{"compound": "PuPd2Si2", "space_group": "I4/mmm", "system": "(001) surface, ending in Si over 2 Pd", "method": "DFT-r2SCAN", "vacuum work function [eV]": 4.60}
{"compound": "V6GeSb", "space_group": "Pm-3", "system": "(110) surface, ending in half a plane of GeSb over 2 V", "method": "DFT-r2SCAN", "vacuum work function [eV]": 4.40}
{"compound": "Mg3Au (10-11)", "space_group": "P-3c1, trigonal", "system": "terminated by a half-occupied layer of MgAu over Mg", "method": "DFT-r2SCAN", "vacuum work function [eV]": 3.73}
{"compound": "LaZn5 (10-10)", "space_group": "P6/mmm, hexagonal", "system": "terminated by LaZn over Zn", "method": "DFT-r2SCAN", "vacuum work function [eV]": 3.04}